Computed values

With rev-vdW-DF2//r²SCAN+rVV10, we obtain for the etch step (*O)2Si(OH)2 + HF(g) + H2O(g) → (*O)SiF(OH)2 + *OH + H2O(g) (HF breaking the Si-O back bond, with H2O as the proton's relay) on amorphous SiO₂ surface bearing 4.1 OH per square nanometre (starting geometry around one Si atom: Si-O bonds of 1.60, 1.63, 1.64 and 1.64 Å, in a cell of 1.45 nm²) (remark: r2SCAN+rVV10 missed its lab check on barriers; one patch of a glass that a learned potential made; one site of one small amorphous model; the surface is metastable, as it has a lower form) an activation energy from the adsorbed state of 0.95 eV, an energy of the TS referenced to the separated reactants of -0.42 eV and a barrier for the reverse step, starting from the adsorbed products of 0.65 eV. With RPBE//r²SCAN+rVV10, we obtain for the reaction O-H* + O-Zr(NMe2)3* → (O)2Zr(NMe2)2* + HNMe2 (later ligand exchange; following O-H* + Zr(NMe2)4 → O-Zr(NMe2)3* + HNMe2; the grafted Zr is bonded to two O and one OH of the surface) on hydroxylated HfO₂(001) of the monoclinic phase, with 7.6 bridging OH groups per nm² (calculated in a cell of 1.06 square nanometers) (remark: r2SCAN+rVV10 missed its lab check on barriers) an activation energy of 0.42 eV, a ΔE‡_rev (adsorbed products → TS) of 1.18 eV and an overall barrier for reaction and desorption, taken as the largest uphill energy difference from any earlier to any later state of 0.42 eV. Calculations on the etch step (*Ge)2(*GeF)GeF + MeOH(g) → (*Ge)2(*GeF)Ge(OCH3) + HF(g) (MeOH replacing F) on dimerized Ge(100)-(2×1) with one terminal Ge-F bond per dimer atom (computational cell spanning 1.28 nm² in the surface plane) with HSE06-D3(BJ)//r²SCAN+rVV10 with a ωB97M-V cluster correction (remark: r2SCAN+rVV10 missed its lab check on barriers) yield an activation energy from the adsorbed state of 0.48 eV, a ΔE‡ measured from the separated reactants of -0.21 eV, a ΔE‡_rev (adsorbed products → TS) of 0.39 eV and an overall reaction barrier, taken as the greatest climb from any state to a later one on the energy profile including desorption of 0.68 eV. Calculations on the reaction Si-C + CH3OH → Si-OCH3 + H-C of one molecule with one Si-C bond in H-free a-SiO_xC_y with 9 at.% C (cell composition Si₄₂C₁₀O₆₄) (for the bond that gave the lowest TS in the search) with PBE0-D3(BJ) on r²SCAN+rVV10 geometries (remark: barely checked against measurements; the glass is a bond-switching model; probably about 0.2 eV too low, to judge by coupled cluster on molecules) yield a transition-state energy above the molecule's lowest state beside the bond of 0.81 eV. With RPBE//r²SCAN+rVV10, we obtain for the etch step H2O2(g) → H2O (near the surface, with no covalent bond to it) + O (on a further Si and a further Si), with the surface's Si-Si parted (the first reaction of H2O2 near the Si-Si dimer bond of (*Si)2(*SiH)SiH; biaxially strained by -2%) on dimerized Si(100)-(2×1) with one terminal Si-H bond per dimer atom (computational cell spanning 1.14 nm² in the surface plane) (remark: r2SCAN+rVV10 missed its lab check on barriers; another bond may react more easily) an activation energy from the adsorbed state of 0.72 eV, a ΔE‡ measured from the separated reactants of 0.83 eV, a back-reaction barrier of 5.34 eV and an overall activation energy (maximum energy increase from any state to any subsequent state) of 0.83 eV. Calculations on the reaction O-H* + O-ZnEt* → (O)2Zn* + C2H6 (later ligand exchange; following O-H* + ZnEt2 → O-ZnEt* + C2H6; the grafted Zn is bonded to one O and one OH of the surface) on hydroxylated rutile SnO₂(110) with 4.7 terminal and 4.7 bridging OH groups per nm² (cell cross-section 1.29 nm² parallel to the surface) with r²SCAN+rVV10 (remark: this method missed its lab check on barriers; sensitive to the slab's thickness) yield an activation energy of 0.75 eV and a ΔE‡_rev (adsorbed products) of 0.78 eV. Calculations on the reaction TiCl4 → TiCl3* + Cl* (dissociative adsorption) on clean (010) face of β-Ga₂O₃ (cell cross-section 1.37 nm² parallel to the surface) with ωB97M-V//r²SCAN+rVV10 (remark: r2SCAN+rVV10 missed its lab check on barriers; a higher saddle may lie on the way; a lower path may exist; other bonds change too; the saddle covers only a later part of the step) yield an activation energy from the start of the reaction path of 0.01 eV and an apparent barrier referenced to separated reactants of -3.46 eV. Calculations on the ligand transfer F* + TiCl4 → Cl* + TiFCl3, which hands Cl to a top Sc atom (originally bonded to 5 F; already with 1 Cl in place of as many F) on 5-coordinated surface site of ScF₃ (100) (simulation cell with a 1.62 nm² cross-section parallel to the surface) with rev-vdW-DF2//r²SCAN+rVV10 (remark: r2SCAN+rVV10 missed its lab check on barriers; a higher saddle may lie on the way; a lower path may exist; other bonds change too; the products lie above the transition state; the saddle covers only part of the step) yield an activation energy from the adsorbed state of 0.10 eV, an energy of the TS referenced to the separated reactants of -0.82 eV and an effective barrier including desorption, defined as the largest rise from any state to a later state of 1.24 eV. Calculations on the reaction SiH3* + H* → SiH4(g) (recombinative desorption) at two neighbouring top atoms (Ga-SiH3 and Ga-H) on GaN(0001) surface with spectator H adatoms away from the reaction site (75% H coverage of the top-layer atoms, lateral cell area 1.05 nm²) with RPBE//r²SCAN+rVV10 (remark: r2SCAN+rVV10 missed its lab check on barriers; a higher saddle may lie on the way; the saddle covers only a later part of the step; the surface rearranged as it relaxed) yield an activation energy of 2.25 eV and an energetic span of the reaction path, desorption included (largest rise from any state to a later one) of 2.25 eV. Calculations on the reaction AlCH3(g) + NH2* → NH(AlH(CH3))* (insertion in a surface bond) at a surface In atom on InN(0001) surface with spectator H adatoms away from the reaction site (θ_H = 0.75 ML, neighbouring In site occupied by H, cell area 1.30 nm²) with rev-vdW-DF2//r²SCAN+rVV10 (remark: not checked against measurements; its electronic state is in doubt; the path was followed in a higher electronic state; the surface has already gained unpaired spins; the surface rearranged as it relaxed) yield an activation energy from the adsorbed state of 1.42 eV. With HSE06-D3(BJ)//r²SCAN+rVV10, we obtain for the reaction AsH2C(CH3)3(g) + Cl* → AsHC(CH3)3* + HCl(g) (exchange with a surface group; the molecule's H atom bonds to the surface group's Cl atom, and the rest of the molecule stays on the surface) at a surface In atom on otherwise clean (110)-oriented InAs surface (neighbouring As site occupied by H, cell area 1.57 nm²) (remark: not checked against measurements; a lower path may exist; no saddle was found; the barrier may be largely the molecule's release from another site) an activation energy from the adsorbed state of 1.87 eV. Calculations on the reaction Si-C + CH3OH → Si-OCH3 + H-C of one molecule with one Si-C bond in amorphous SiBCN with 8% H (modelled as Si28B24N54C8H10) (at one 1.9 Å bond picked as typical, with the attacked Si bonded to 3 N and 1 C, and the leaving C to 2 B and 2 Si at angles of 99°, 107° and 119° to the bond) with rev-vdW-DF2 on r²SCAN+rVV10 geometries (remark: barely checked against measurements; the glass is a bond-switching model; other bonds change too; this glass's gap and easiest reactions may be those of defects; probably about 0.2 eV too low, to judge by coupled cluster on molecules; the highest of 2 saddles; includes the molecule's move from another atom, where it may react more easily) yield a transition-state energy above the molecule's lowest state beside the bond of 6.98 eV. Calculations on the reaction CH3* + H* → CH4(g) (recombinative desorption) at two bonded surface atoms (Ga-CH3 and As-H) on otherwise clean GaAs(110), strained by +3.0% in its plane (1.44 nm² cell) with rev-vdW-DF2//r²SCAN+rVV10 (remark: r2SCAN+rVV10 missed its lab check on barriers; a higher saddle may lie on the way) yield an activation energy of 1.50 eV and a ΔE‡_rev (adsorbed products) of 1.87 eV. With r²SCAN+rVV10, we obtain for the reaction PHC(CH3)3* → PH* + H* + CH2C(CH3)2(g) (β-hydride elimination; the group's β H atom goes to a surface Sb atom that is three or more bonds from its site) at two bonded surface atoms (Ga-PHC(CH3)3 and Sb-H) on otherwise clean (110)-oriented GaSb surface (cell cross-section 1.58 nm² parallel to the surface) (remark: not checked against measurements; a lower path may exist) an activation energy from the start of the reaction path of 2.90 eV, a ΔE‡_rev (adsorbed products) of 0.12 eV and an energetic span of the reaction path, desorption included (largest rise from any state to a later one) of 3.11 eV. With r²SCAN+rVV10, we obtain for the reaction ZnEt2 → ZnEt* + Et* (dissociative adsorption) on tungsten (110) surface with half a monolayer of oxygen adsorbed in three-fold hollows in a (2×1) pattern (cell cross-section 1.13 nm² parallel to the surface) (remark: this method missed its lab check on barriers; no saddle was found; the barrier from the intact adsorbed state is unknown) an activation energy from the start of the reaction path of 0.00 eV. With HSE06-D3(BJ)//r²SCAN+rVV10, we obtain for the etch step *GeF + HF(g) → *GeF-F + H (on 1 O) (HF splitting its H-F bond; once the site has reacted with 1 HF) on rutile-structured GeO₂ (110) surface without adsorbates (computational cell spanning 1.07 nm² in the surface plane) (remark: not checked against measurements; a higher saddle may lie on the way; other bonds change too; sensitive to the slab's thickness) an activation energy from the adsorbed state of 1.37 eV, a ΔE‡ measured from the separated reactants of 0.58 eV and a back-reaction barrier of 0.19 eV. Calculations on the ligand transfer F* + SiCl3(CH3) → Cl* + SiFCl2(CH3), which hands Cl to a top Hf atom (originally bonded to 6 F) on a-HfF₄ (simulation cell with a 1.39 nm² cross-section parallel to the surface) with ωB97M-V//r²SCAN+rVV10 (remark: r2SCAN+rVV10 missed its lab check on barriers; one site of one small amorphous model) yield an activation energy from the adsorbed state of 0.62 eV, an energy of the TS referenced to the separated reactants of -0.01 eV, a barrier for the reverse step, starting from the adsorbed products of 0.94 eV and an effective barrier including desorption, defined as the largest rise from any state to a later state of 0.62 eV. With r²SCAN+rVV10, we obtain for the etch step H(g) → H (on its neighbour C), with the surface's C-C parted (the first reaction of H• near the C-C back bond of (*C)2(*CH)CH) on C(100)-(2×1):H diamond, singly H-terminated dimer atoms (simulation cell with a 1.01 nm² cross-section parallel to the surface) (remark: this method missed its lab check on barriers; another bond may react more easily; semilocal DFT tends to lower or remove radicals' barriers) an activation energy from the adsorbed state of 1.48 eV, an energy of the TS referenced to the separated reactants of 1.38 eV, a transition-state energy relative to the final state, E_TS − E_FS of 0.86 eV and an overall energy barrier (largest energy rise from any state to any later state) of 1.48 eV. With r²SCAN+rVV10, we obtain for the reaction CH3Cl(g) → CH3* + Cl* (dissociative adsorption; CH3 goes to the C atom and Cl to the Si atom) at two bonded surface atoms (bare Si and bare C) on otherwise H-covered 4H-SiC(11-20) (1.07 nm² cell) (remark: this method missed its lab check on barriers) an activation energy from the adsorbed state of 0.72 eV, an E(TS) − E(separated reactants) of 0.01 eV and an energy barrier in the reverse direction of 3.62 eV. With rev-vdW-DF2//r²SCAN+rVV10, we obtain for the reaction O-H* + O-TiCl3* → (O)2TiCl2* + HCl (later ligand exchange; following O-H* + TiCl4 → O-TiCl3* + HCl; the grafted Ti is bonded to one O and one OH of the surface) on OH-functionalized amorphous InGaZnO₄ (6.9 groups/nm²) (calculated in a cell of 1.16 square nanometers) (remark: r2SCAN+rVV10 missed its lab check on barriers; one patch of a glass that a learned potential made) an activation energy of 0.60 eV, a ΔE‡_rev (adsorbed products → TS) of 0.28 eV and an overall barrier for reaction and desorption, taken as the largest uphill energy difference from any earlier to any later state of 0.69 eV. Calculations on the reaction ZrCp(NMe2)3 → Zr(C5H5)(NMe2)2* + NMe2* (dissociative adsorption) on clean w-ZnO(101̄0) (cell cross-section 1.34 nm² parallel to the surface) with HSE06-D3(BJ)//r²SCAN+rVV10 (remark: r2SCAN+rVV10 missed its lab check on barriers; a higher saddle may lie on the way; a lower path may exist; crowded by its periodic images; the saddle covers only a later part of the step) yield an activation energy from the adsorbed state of 0.83 eV and an apparent barrier referenced to separated reactants of -2.33 eV. With rev-vdW-DF2//r²SCAN+rVV10, we obtain for the ligand transfer F* + Al(C2H5)3 → C2H5* + AlF(C2H5)2, which hands C2H5 to a top Zr atom (originally bonded to 5 F and 3 O) on m-ZrO₂(1̄11) fluorinated to 18.0 F per nm² (simulation cell with a 1.33 nm² cross-section parallel to the surface) (remark: r2SCAN+rVV10 missed its lab check on barriers; a higher saddle may lie on the way; a lower path may exist; the starting site has a lower form; the surface is metastable, as it has a lower form) an activation energy from the adsorbed state of 0.40 eV, an energy of the TS referenced to the separated reactants of -0.35 eV and a barrier for the reverse step, starting from the adsorbed products of 0.86 eV. With RPBE//r²SCAN+rVV10, we obtain for the reaction O-H* + (O)2TaCl3* → (O)3TaCl2* + HCl (later ligand exchange; following O-H* + TaCl5 → O-TaCl4* + HCl and then O-H* + O-TaCl4* → (O)2TaCl3* + HCl; the grafted Ta is bonded to two O and one OH of the surface) on hydroxylated α-Al₂O₃(0001), with 15.3 bridging OH per nm² (calculated in a cell of 1.37 square nanometers) (remark: r2SCAN+rVV10 missed its lab check on barriers) an activation energy of 0.82 eV, a reverse activation energy from an intermediate of 0.14 eV and an overall barrier for reaction and desorption, taken as the largest uphill energy difference from any earlier to any later state of 0.82 eV. Calculations on the reaction O-H* + ZrCl4 → O-ZrCl3* + HCl (first ligand exchange) on anatase TiO₂(001) surface hydroxylated with 4.7 singly coordinated (terminal) OH per nm² (cell cross-section 1.28 nm² parallel to the surface) with rev-vdW-DF2//r²SCAN+rVV10 (remark: r2SCAN+rVV10 missed its lab check on barriers) yield an activation energy from the adsorbed state of 0.68 eV, an apparent barrier referenced to separated reactants of -0.37 eV and an energetic span of the reaction path, desorption included (largest rise from any state to a later one) of 1.00 eV.